Task: estimate the vdW-DF2 result for trigonal AlSiO3 (P-31m, #162) (+1% biaxial strain in the (0001) plane).
Answer: hole mass (harmonic mean over directions) 0.946 m_e, energy relative to the unstrained cell 2.661 meV/atom and mean in-plane stress, positive in tension 3.514 GPa

Task: estimate the BEEF-vdW result for Bi2SbGaS6 (R3m).
Answer: hole mass (harmonic mean over directions) 1.171 m_e

Task: estimate the PBEsol result for monoclinic Ba2BiTaO6 (C2/m, #12) (-1.5% biaxial strain in the (010) plane).
Answer: hole mass (harmonic mean over directions) 0.408 m_e, energy relative to the unstrained cell 5.869 meV/atom and mean in-plane stress, positive in tension -3.914 GPa

Task: estimate the r2SCAN+SOC result for monoclinic Ga4AlBP4Sb2 (Cm, #8).
Answer: hole mass (harmonic mean over directions) 0.194 m_e

Task: estimate the r2SCAN result for orthorhombic Ag3HfH7 (Fmm2, #42).
Answer: hole mass (harmonic mean over directions) 0.544 m_e

Q: What does mBEEF give for wurtzite boron phosphide?
A: The hole mass (harmonic mean over directions) is 0.355 m_e.

Task: estimate the rVV10 result for monoclinic C4H12Ag2N4O8Pt (P21/c, #14) (at 1 GPa) (remark: doubtful).
Answer: hole mass (harmonic mean over directions) 0.908 m_e

Q: What does r2SCAN+D3(BJ) give for monoclinic C3H4I2O2 (P21/c, #14) (at 1 GPa)?
A: The hole mass (harmonic mean over directions) is 1.790 m_e.

Q: What does LAK give for alpha-AgGaO2 (R-3m) (-0.8% uniaxial strain along [0001])?
A: The hole mass (harmonic mean over directions) is 0.962 m_e, the energy relative to the unstrained cell is 0.919 meV/atom and the uniaxial stress, positive in tension is -2.633 GPa.

Q: What does mTASK give for tetragonal GaAl4As5 (I-4m2, #119)?
A: The hole mass (harmonic mean over directions) is 0.283 m_e.

Q: What does LDA give for monoclinic C6H6S6 (P21/c, #14) (+2.4% uniaxial strain along [010])?
A: The hole mass (harmonic mean over directions) is 3.913 m_e.

Task: estimate the PBEsol result for orthorhombic MgCd5S6 (C222, #21).
Answer: hole mass (harmonic mean over directions) 0.351 m_e

Task: estimate the r2SCAN+D3(BJ)-ATM result for orthorhombic Ga6AlPSb6 (Imm2, #44).
Answer: hole mass (harmonic mean over directions) 0.194 m_e

Task: estimate the r2SCAN result for LuTaN2O (P4mm) (at 10 GPa).
Answer: hole mass (harmonic mean over directions) 0.473 m_e, shear modulus (Hill average) 49.86 GPa, Young's modulus (Hill average) 137.4 GPa, elastic constant C11 337.3 GPa and elastic constant C12 148.8 GPa

Q: What does PBEsol give for wurtzite-kesterite Ag2ZnSiS4 (at 6 GPa)?
A: The hole mass (harmonic mean over directions) is 0.701 m_e.

Task: estimate the PBEsol result for monoclinic Mg2HgS2Te (Cm, #8) (remark: doubtful).
Answer: hole mass (harmonic mean over directions) 0.684 m_e